Within r2SCAN, N_O with added F near the a-Al<sub>2</sub>O<sub>3</sub>/a-InGaZnO<sub>4</sub> interface (at a depth of 2.5 Å in amorphous InGaZnO<sub>4</sub> from interface 1) (remark: one site in one model; includes a wider rearrangement of the stack; its depth differs with its charge; not checked against measurements) is found to have a binding energy (positive if bound) relative to a free F atom (charge +3 before and after) of 4.75 eV.
Within HSE06, oxygen vacancy with incorporated fluorine near the interface between amorphous Al<sub>2</sub>O<sub>3</sub> and the amorphous SiO<sub>2</sub> beneath it (at a depth of 5.2 Å in amorphous Al<sub>2</sub>O<sub>3</sub> from interface 1) (remark: one site in one model; not checked against measurements) is found to have a binding energy (positive if bound) relative to a free F atom (charge 0 before and after) of 5.73 eV, a binding energy (positive if bound) relative to a free F atom (charge -1 before and after) of 6.57 eV and a binding energy (positive if bound) relative to a free F atom (Fermi level at the CBM of amorphous Al2O3) of 5.90 eV.
Within HISS, a •In≡P2O dangling bond with an added F, near the Al<sub>2</sub>O<sub>3</sub>/InP(001) interface with In termination (depth 0.4 Å in InP from interface 1, upper cation-terminated InP(001)/Al<sub>2</sub>O<sub>3</sub> interface) (remark: one site in one model; includes a wider rearrangement of the stack; the site was built around H, so may be tight; a lower structure may be missing; the passivant also bonds to other atoms; not checked against measurements) is found to have a binding energy (positive if bound) relative to a free F atom (Fermi level at the VBM of InP) of 3.69 eV and a binding energy (positive if bound) relative to a free F atom (Fermi level at mid-gap of InP) of 4.54 eV.
Within HSE06, oxygen vacancy with incorporated fluorine near the interface between amorphous ZrO<sub>2</sub> and the amorphous Al<sub>2</sub>O<sub>3</sub> beneath it (at a depth of 5.2 Å in amorphous Al<sub>2</sub>O<sub>3</sub> from interface 1) (remark: one site in one model; a nearby site is lower; a lower state of another sort isn't counted; not checked against measurements) is found to have a binding energy (positive if bound) relative to a free F atom (charge +1 before and after) of 7.21 eV and a binding energy (positive if bound) relative to a free F atom (Fermi level at the CBM of amorphous ZrO2) of 4.52 eV.
Within HSE06, an N vacancy with added F near the interface of Si2N2O on Si(001) (0.2 Å into the Si from interface 1) (remark: one site in one model; the defect moves or rebonds away from this site; not checked against measurements) is found to have a binding energy (positive if bound) relative to a free F atom (charge +1 before and after) of 4.45 eV, a binding energy (positive if bound) relative to a free F atom (Fermi level at the VBM of Si) of 4.55 eV and a binding energy (positive if bound) relative to a free F atom (Fermi level at mid-gap of Si) of 5.01 eV.
a Si dangling bond (backed by two O and one Si) with added F near the interface of SiO2 on Si(001) (model 2) (0.9 Å into the amorphous SiO2 from interface 1) was studied in HSE06 (remark: one site in one model; a nearby site is lower; a lower state of another sort isn't counted; the site was built around H, so may be tight; a lower structure may be missing; not checked against measurements), where its binding energy (positive if bound) relative to a free F atom (charge 0 before and after) equals 6.40 eV.
Within HSE06, a •In≡As2O dangling bond with an added F, near the Al<sub>2</sub>O<sub>3</sub>/InAs(001) interface with In termination (0.5 Å into InAs from its cation-terminated (001) underside, which forms interface 2 with Al<sub>2</sub>O<sub>3</sub>) (remark: one site in one model; a nearby site is lower; a lower state of another sort isn't counted; the site was built around H, so may be tight; a lower structure may be missing; the passivant also bonds to other atoms; includes a wider rearrangement of the stack; not checked against measurements) is found to have a binding energy (positive if bound) relative to a free F atom (Fermi level at the VBM of InAs) of 3.78 eV, a binding energy (positive if bound) relative to a free F atom (Fermi level at mid-gap of InAs) of 3.91 eV and a binding energy (positive if bound) relative to a free F atom (Fermi level at the CBM of InAs) of 4.03 eV.
Within HSE06, an O vacancy with added F near the interface of Al2O3 on Ge(001) (0.4 Å into the amorphous Al2O3 from interface 1, the upper (001) face of Ge against Al2O3) (remark: one site in one model; includes a wider rearrangement of the stack; its depth differs with its charge; not checked against measurements) is found to have a binding energy (positive if bound) relative to a free F atom (Fermi level at the CBM of Ge) of 4.46 eV.
Within HSE06, a Si dangling bond (backed by three O) with added F near the interface of nitrided SiO2 on Si0.75Ge0.25(110) strained to Si (at a depth of 6.1 Å in amorphous SiO<sub>2</sub> from interface 1) (remark: one site in one model; the site was built around H, so may be tight; a lower structure may be missing; not checked against measurements) is found to have a binding energy (positive if bound) relative to a free F atom (charge 0 before and after) of 6.92 eV, a binding energy (positive if bound) relative to a free F atom (Fermi level at the VBM of Si0.75Ge0.25) of 6.82 eV, a binding energy (positive if bound) relative to a free F atom (Fermi level at mid-gap of Si0.75Ge0.25) of 6.92 eV and a binding energy (positive if bound) relative to a free F atom (Fermi level at the CBM of Si0.75Ge0.25) of 6.92 eV.
Within HSE06, an O vacancy with added F near the interface of amorphous HfO2 on amorphous Al2O3 (0.1 Å into the amorphous Al2O3 from interface 1) (remark: one site in one model; includes a wider rearrangement of the stack; not checked against measurements) is found to have a binding energy (positive if bound) relative to a free F atom (Fermi level at the CBM of amorphous HfO2) of 4.78 eV.
Within HSE06, C on Si's site with added F near the interface of SiO2 on the polar faces of 4H-SiC (0.8 Å into the 4H-SiC from interface 1, the Si face, (0001), of 4H-SiC against SiO2) (remark: one site in one model; not checked against measurements) is found to have a binding energy (positive if bound) relative to a free F atom (charge 0 before and after) of 4.95 eV, a binding energy (positive if bound) relative to a free F atom (charge -1 before and after) of 3.91 eV, a binding energy (positive if bound) relative to a free F atom (Fermi level at mid-gap of 4H-SiC) of 4.95 eV and a binding energy (positive if bound) relative to a free F atom (Fermi level at the CBM of 4H-SiC) of 4.66 eV.
C on O's site with added F near the interface of amorphous SiO2 on amorphous InGaZnO4 (1.7 Å into the amorphous InGaZnO4 from interface 1) was studied in HSE06 (remark: one site in one model; the passivant doesn't stay bonded at the defect; includes a wider rearrangement of the stack; not checked against measurements), where its binding energy (positive if bound) relative to a free F atom (charge 0 before and after) equals 3.88 eV and its binding energy (positive if bound) relative to a free F atom (charge -1 before and after) equals 4.01 eV.
Within HISS, a regular As-As bond with an added F atom near the Al<sub>2</sub>O<sub>3</sub>/As-terminated GaAs(001) interface (1.0 Å below the upper Al<sub>2</sub>O<sub>3</sub>/As-terminated GaAs(001) interface (interface 1), in the GaAs) (remark: one site in one model; the passivant doesn't stay bonded at the defect; the defect moves or rebonds away from this site; includes a wider rearrangement of the stack; not checked against measurements) is found to have a binding energy (positive if bound) relative to a free F atom (charge -1 before and after) of 6.37 eV, a binding energy (positive if bound) relative to a free F atom (Fermi level at the VBM of GaAs) of 4.67 eV, a binding energy (positive if bound) relative to a free F atom (Fermi level at mid-gap of GaAs) of 5.48 eV and a binding energy (positive if bound) relative to a free F atom (Fermi level at the CBM of GaAs) of 6.29 eV.
a Ge dangling bond (backed by two Ge and one Si) with added F near the interface of SiO2 on relaxed Si0.25Ge0.75(001) (0.5 angstroms inside the Si<sub>0.25</sub>Ge<sub>0.75</sub> from interface 2) was studied in HISS (remark: one site in one model; the site was built around H, so may be tight; a lower structure may be missing; not checked against measurements), where its binding energy (positive if bound) relative to a free F atom (charge 0 before and after) equals 4.90 eV, its binding energy (positive if bound) relative to a free F atom (Fermi level at the VBM of Si0.25Ge0.75) equals 4.90 eV, its binding energy (positive if bound) relative to a free F atom (Fermi level at mid-gap of Si0.25Ge0.75) equals 4.64 eV and its binding energy (positive if bound) relative to a free F atom (Fermi level at the CBM of Si0.25Ge0.75) equals 4.09 eV.
Within HSE06, a germanium dangling bond back-bonded to three O atoms with an F atom added, near the interface of GeO<sub>2</sub> on germanium(111) (at a depth of 5.9 Å in amorphous GeO<sub>2</sub> from interface 2) (remark: one site in one model; the site was built around H, so may be tight; a lower structure may be missing; not checked against measurements) is found to have a binding energy (positive if bound) relative to a free F atom (charge 0 before and after) of 5.20 eV and a binding energy (positive if bound) relative to a free F atom (Fermi level at the CBM of Ge) of 5.04 eV.
Within HISS, C_O with added F near the a-HfO<sub>2</sub>/a-InGaZnO<sub>4</sub> interface (at a depth of 0.9 Å in amorphous InGaZnO<sub>4</sub> from interface 1) (remark: one site in one model; includes a wider rearrangement of the stack; not checked against measurements) is found to have a binding energy (positive if bound) relative to a free F atom (charge +2 before and after) of 2.94 eV, a binding energy (positive if bound) relative to a free F atom (charge +1 before and after) of 4.56 eV and a binding energy (positive if bound) relative to a free F atom (charge 0 before and after) of 2.56 eV.
Within HISS, an N vacancy with added F near the Al<sub>2</sub>SiO<sub>5</sub>/GaN(0001) interface (0.8 Å into the GaN from its (000-1) nitrogen-face interface with Al<sub>2</sub>SiO<sub>5</sub> (interface 2)) (remark: one site in one model; includes a wider rearrangement of the stack; not checked against measurements) is found to have a binding energy (positive if bound) relative to a free F atom (charge +2 before and after) of 6.47 eV, a binding energy (positive if bound) relative to a free F atom (charge +1 before and after) of 3.32 eV, a binding energy (positive if bound) relative to a free F atom (Fermi level at the VBM of GaN) of 5.30 eV and a binding energy (positive if bound) relative to a free F atom (Fermi level at mid-gap of GaN) of 5.53 eV.
Within HSE06, the Ge dangling bond backed by Si_2Ge, with added F, in the interface region of SiO<sub>2</sub> on a strain-relaxed Si<sub>0.5</sub>Ge<sub>0.5</sub>(001) substrate (0.9 angstroms inside the Si<sub>0.5</sub>Ge<sub>0.5</sub> from interface 1) (remark: one site in one model; the site was built around H, so may be tight; a lower structure may be missing; not checked against measurements) is found to have a binding energy (positive if bound) relative to a free F atom (charge 0 before and after) of 4.85 eV, a binding energy (positive if bound) relative to a free F atom (Fermi level at the VBM of Si0.5Ge0.5) of 4.85 eV, a binding energy (positive if bound) relative to a free F atom (Fermi level at mid-gap of Si0.5Ge0.5) of 4.68 eV and a binding energy (positive if bound) relative to a free F atom (Fermi level at the CBM of Si0.5Ge0.5) of 4.22 eV.
a Ga dangling bond with three N back-bonds plus an added F atom near the interface between Si<sub>3</sub>N<sub>4</sub> and the polar faces of Al<sub>0.25</sub>Ga<sub>0.75</sub>N (within Al<sub>0.25</sub>Ga<sub>0.75</sub>N at 0.6 Å from interface 1, formed by Si<sub>3</sub>N<sub>4</sub> and the metal-polar (0001) surface of Al<sub>0.25</sub>Ga<sub>0.75</sub>N) was studied in r2SCAN (remark: one site in one model; the site was built around H, so may be tight; a lower structure may be missing; the passivant also bonds to other atoms; not checked against measurements), where its binding energy (positive if bound) relative to a free F atom (charge 0 before and after) equals 6.35 eV and its binding energy (positive if bound) relative to a free F atom (Fermi level at mid-gap of Al0.25Ga0.75N) equals 5.61 eV.